Computed values

GaTcTi$_2$ [No. 123] was studied in r2SCAN meta-GGA, where its electrons per atom (filled shells, Ti 3d) equals 2.9, its band centre from the Fermi level (filled shells, Ti 3d) equals -2.10 eV, its electrons per atom (filled shells, Tc 4d) equals 6.2, its band centre from the Fermi level (filled shells, Tc 4d) equals -2.53 eV, its electrons per atom (filled shells, Ga 4s) equals 1.2 and its band centre from the Fermi level (filled shells, Ga 4s) equals -7.18 eV.
Ir$_3$Sc$_2$Ti [No. 123] was studied in r2SCAN meta-GGA, where its electrons per atom (filled shells, Sc 3d) equals 1.9, its band centre from the Fermi level (filled shells, Sc 3d) equals -2.97 eV, its electrons per atom (filled shells, Ti 3d) equals 2.8, its band centre from the Fermi level (filled shells, Ti 3d) equals -3.44 eV, its electrons per atom (filled shells, Ir 5d) equals 8.0 and its band centre from the Fermi level (filled shells, Ir 5d) equals -3.35 eV.
Au$_{11}$InY [No. 12] was studied in r2SCAN meta-GGA, where its electrons per atom (filled shells, In 5p) equals 2.6 and its band centre from the Fermi level (filled shells, In 5p) equals -4.26 eV.
Within r2SCAN meta-GGA, CaYCuSe3 [Cmcm] is found to have an electrons per atom (filled shells, Y 4d) of 1.9, an electrons per atom (filled shells, Cu 3d) of 9.8, a band centre from the valence band top (filled shells, Cu 3d) of -2.00 eV, an electrons per atom (filled shells, Se 4p) of 5.0 and a band centre from the valence band top (filled shells, Se 4p) of -2.89 eV.
Within r2SCAN meta-GGA, Ag$_3$Au$_7$Zn$_2$ [No. 10] is found to have an electrons per atom (filled shells, Ag 4d) of 9.9, a band centre from the Fermi level (filled shells, Ag 4d) of -4.60 eV, an electrons per atom (filled shells, Au 5d) of 9.8, a band centre from the Fermi level (filled shells, Au 5d) of -4.39 eV, an electrons per atom (filled shells, Zn 3d) of 10 and a band centre from the Fermi level (filled shells, Zn 3d) of -7.72 eV.
Within r2SCAN+rVV10, As$_2$Ba$_2$Zn [No. 36] is found to have an electrons per atom (filled shells, Ba 5p) of 6.0, a band centre from the valence band top (filled shells, Ba 5p) of -13.44 eV, an electrons per atom (filled shells, Zn 3d) of 10, a band centre from the valence band top (filled shells, Zn 3d) of -7.31 eV, an electrons per atom (filled shells, As 4s) of 1.8 and a band centre from the valence band top (filled shells, As 4s) of -10.00 eV.
Cr$_3$O$_{13}$P$_3$Zn [No. 11] was studied in r2SCAN+U, where its electrons per atom (filled shells, Zn 3d) equals 10, its band centre from the valence band top (filled shells, Zn 3d) equals -6.67 eV, its electrons per atom (filled shells, Cr 3d) equals 4.0, its band centre from the valence band top (filled shells, Cr 3d) equals -2.91 eV, its electrons per atom (filled shells, P 3p) equals 1.0 and its band centre from the valence band top (filled shells, P 3p) equals -6.83 eV.
Within r2SCAN+rVV10, BaCuSb2 [Cmcm] is found to have an electrons per atom (filled shells, Ba 5p) of 6.0, a band centre from the Fermi level (filled shells, Ba 5p) of -13.86 eV, an electrons per atom (filled shells, Cu 3d) of 9.8, a band centre from the Fermi level (filled shells, Cu 3d) of -3.20 eV, an electrons per atom (filled shells, Sb 5s) of 1.8 and a band centre from the Fermi level (filled shells, Sb 5s) of -9.42 eV.
CoPt$_2$Zr [No. 123] was studied in r2SCAN meta-GGA, where its electrons per atom (filled shells, Zr 4d) equals 3.0, its band centre from the Fermi level (filled shells, Zr 4d) equals -3.60 eV, its electrons per atom (filled shells, Co 3d) equals 7.8, its band centre from the Fermi level (filled shells, Co 3d) equals -2.15 eV, its electrons per atom (filled shells, Pt 5d) equals 8.9 and its band centre from the Fermi level (filled shells, Pt 5d) equals -4.16 eV.
Within r2SCAN meta-GGA, FeLaN$_4$Zr$_2$ [No. 63] is found to have an electrons per atom (filled shells, Zr 4d) of 2.2, a band centre from the Fermi level (filled shells, Zr 4d) of -4.05 eV, an electrons per atom (filled shells, N 2p) of 4.1 and a band centre from the Fermi level (filled shells, N 2p) of -4.28 eV.
Ge$_2$In$_3$IrSr$_3$ [No. 189] was studied in r2SCAN meta-GGA, where its electrons per atom (filled shells, Ge 4s) equals 1.5, its band centre from the Fermi level (filled shells, Ge 4s) equals -7.89 eV, its electrons per atom (filled shells, Ge 4p) equals 3.5 and its band centre from the Fermi level (filled shells, Ge 4p) equals -1.62 eV.
Mg4Ir2In5 [P2/m] was studied in r2SCAN meta-GGA, where its electrons per atom (filled shells, Ir 5d) equals 8.5, its band centre from the Fermi level (filled shells, Ir 5d) equals -2.30 eV, its electrons per atom (filled shells, In 5s) equals 1.3, its band centre from the Fermi level (filled shells, In 5s) equals -5.38 eV, its electrons per atom (filled shells, In 5p) equals 2.3 and its band centre from the Fermi level (filled shells, In 5p) equals -3.19 eV.
MgNiYZn [No. 216] was studied in r2SCAN meta-GGA, where its electrons per atom (filled shells, Y 4d) equals 2.9, its band centre from the Fermi level (filled shells, Y 4d) equals -1.91 eV, its electrons per atom (filled shells, Ni 3d) equals 8.9, its band centre from the Fermi level (filled shells, Ni 3d) equals -1.55 eV, its electrons per atom (filled shells, Zn 3d) equals 9.9 and its band centre from the Fermi level (filled shells, Zn 3d) equals -7.41 eV.
AuGe$_4$Ir$_3$Sr$_2$ [No. 115] was studied in r2SCAN meta-GGA, where its electrons per atom (filled shells, Ir 5d) equals 8.2, its band centre from the Fermi level (filled shells, Ir 5d) equals -2.75 eV, its electrons per atom (filled shells, Au 5d) equals 9.6, its band centre from the Fermi level (filled shells, Au 5d) equals -5.50 eV, its electrons per atom (filled shells, Ge 4s) equals 1.5 and its band centre from the Fermi level (filled shells, Ge 4s) equals -9.19 eV.
Within r2SCAN+U, Mn2ZrF8 [C2/m] is found to have an electrons per atom (filled shells, Mn 3d) of 5.1, a band centre from the valence band top (filled shells, Mn 3d) of -1.59 eV, an electrons per atom (filled shells, Zr 4d) of 1.5, a band centre from the valence band top (filled shells, Zr 4d) of -5.44 eV, an electrons per atom (filled shells, F 2p) of 5.6 and a band centre from the valence band top (filled shells, F 2p) of -4.18 eV.
Within r2SCAN+rVV10, C10H8N2O4Zn [P-1] is found to have an electrons per atom (filled shells, C 2p) of 2.7, a band centre from the valence band top (filled shells, C 2p) of -5.40 eV, an electrons per atom (filled shells, O 2p) of 4.7 and a band centre from the valence band top (filled shells, O 2p) of -3.89 eV.
Within r2SCAN meta-GGA, AtLiO$_6$Sr$_2$ [No. 12] is found to have an electrons per atom (filled shells, At 6p) of 1.5, a band centre from the valence band top (filled shells, At 6p) of -5.09 eV, an electrons per atom (filled shells, O 2p) of 5.1 and a band centre from the valence band top (filled shells, O 2p) of -1.64 eV.
Within r2SCAN meta-GGA, BaPt4In [F-43m] is found to have an electrons per atom (filled shells, Ba 5p) of 5.9, a band centre from the Fermi level (filled shells, Ba 5p) of -12.63 eV, an electrons per atom (filled shells, Pt 5d) of 9.1, a band centre from the Fermi level (filled shells, Pt 5d) of -2.82 eV, an electrons per atom (filled shells, In 5s) of 1.6 and a band centre from the Fermi level (filled shells, In 5s) of -4.52 eV.
Within r2SCAN+rVV10, Bi$_3$Ca$_2$Sr$_3$ [No. 193] is found to have an electrons per atom (filled shells, Bi 6s) of 1.8, a band centre from the Fermi level (filled shells, Bi 6s) of -10.86 eV, an electrons per atom (filled shells, Bi 6p) of 4.9 and a band centre from the Fermi level (filled shells, Bi 6p) of -2.33 eV.
BaInNdO$_4$ [No. 14] was studied in r2SCAN meta-GGA, where its electrons per atom (filled shells, Ba 5p) equals 5.9, its band centre from the valence band top (filled shells, Ba 5p) equals -10.76 eV, its electrons per atom (filled shells, Nd 5d) equals 1.3, its band centre from the valence band top (filled shells, Nd 5d) equals -2.11 eV, its electrons per atom (filled shells, In 5s) equals 0.5 and its band centre from the valence band top (filled shells, In 5s) equals -4.80 eV.
Within r2SCAN meta-GGA, Ag$_2$CuS$_4$Te [No. 82] is found to have an electrons per atom (filled shells, Ag 4d) of 9.8, a band centre from the Fermi level (filled shells, Ag 4d) of -3.70 eV, an electrons per atom (filled shells, Cu 3d) of 9.6, a band centre from the Fermi level (filled shells, Cu 3d) of -2.38 eV, an electrons per atom (filled shells, Te 5s) of 1.9 and a band centre from the Fermi level (filled shells, Te 5s) of -12.43 eV.
Within r2SCAN+rVV10, C$_{19}$H$_{18}$OS [No. 2] is found to have an electrons per atom (filled shells, S 3p) of 3.9 and a band centre from the valence band top (filled shells, S 3p) of -3.47 eV.
Within r2SCAN meta-GGA, La$_2$Pt$_2$Si [No. 71] is found to have an electrons per atom (filled shells, Si 3p) of 3.0 and a band centre from the Fermi level (filled shells, Si 3p) of -2.91 eV.
Ba$_3$N$_8$O$_6$P$_6$ [No. 147] was studied in r2SCAN meta-GGA, where its electrons per atom (filled shells, Ba 5p) equals 6.0, its band centre from the valence band top (filled shells, Ba 5p) equals -11.38 eV, its electrons per atom (filled shells, P 3p) equals 1.4, its band centre from the valence band top (filled shells, P 3p) equals -6.69 eV, its electrons per atom (filled shells, O 2p) equals 5.1 and its band centre from the valence band top (filled shells, O 2p) equals -3.61 eV.
Within r2SCAN meta-GGA, Sc2Mo4Si5 [Ibam] is found to have an electrons per atom (filled shells, Sc 3d) of 2.0, a band centre from the Fermi level (filled shells, Sc 3d) of -2.33 eV, an electrons per atom (filled shells, Mo 4d) of 5.5, a band centre from the Fermi level (filled shells, Mo 4d) of -2.76 eV, an electrons per atom (filled shells, Si 3p) of 2.8 and a band centre from the Fermi level (filled shells, Si 3p) of -3.79 eV.
Within r2SCAN+rVV10, FrKS [P4/nmm] is found to have an electrons per atom (filled shells, K 3p) of 6.0, a band centre from the valence band top (filled shells, K 3p) of -13.30 eV, an electrons per atom (filled shells, S 3p) of 5.4 and a band centre from the valence band top (filled shells, S 3p) of -0.38 eV.
Within r2SCAN meta-GGA, C$_6$CrK$_3$N$_6$ [No. 14] is found to have an electrons per atom (filled shells, N 2p) of 3.6 and a band centre from the valence band top (filled shells, N 2p) of -2.29 eV.
Within r2SCAN meta-GGA, Mg$_2$Sc$_3$Y [No. 123] is found to have an electrons per atom (filled shells, Y 4d) of 2.3, a band centre from the Fermi level (filled shells, Y 4d) of -0.86 eV, an electrons per atom (filled shells, Sc 3d) of 1.9 and a band centre from the Fermi level (filled shells, Sc 3d) of -0.83 eV.
LaNiRhSb$_2$ [No. 129] was studied in r2SCAN meta-GGA, where its electrons per atom (filled shells, La 5d) equals 2.2, its band centre from the Fermi level (filled shells, La 5d) equals -2.72 eV, its electrons per atom (filled shells, La 4f) equals 0.2, its band centre from the Fermi level (filled shells, La 4f) equals -1.84 eV, its electrons per atom (filled shells, Ni 3d) equals 9.0 and its band centre from the Fermi level (filled shells, Ni 3d) equals -2.15 eV.
Within r2SCAN+rVV10, Nb3WSe2S6 [Imm2] is found to have an electrons per atom (filled shells, Nb 4d) of 4.1, an electrons per atom (filled shells, W 5d) of 4.8, an electrons per atom (filled shells, Se 4p) of 4.2, a band centre from the Fermi level (filled shells, Se 4p) of -2.87 eV, an electrons per atom (filled shells, S 3p) of 4.4 and a band centre from the Fermi level (filled shells, S 3p) of -3.34 eV.
Rb2Cu2Mo3O12 [C2/c] was studied in r2SCAN+U, where its electrons per atom (filled shells, O 2p) equals 4.8 and its band centre from the valence band top (filled shells, O 2p) equals -2.20 eV.
AcSb$_2$Te$_6$Tl$_3$ [No. 12] was studied in r2SCAN+rVV10, where its electrons per atom (filled shells, Sb 5s) equals 1.9, its band centre from the valence band top (filled shells, Sb 5s) equals -8.55 eV, its electrons per atom (filled shells, Sb 5p) equals 2.6, its electrons per atom (filled shells, Te 5s) equals 1.8, its band centre from the valence band top (filled shells, Te 5s) equals -10.65 eV and its electrons per atom (filled shells, Te 5p) equals 4.4.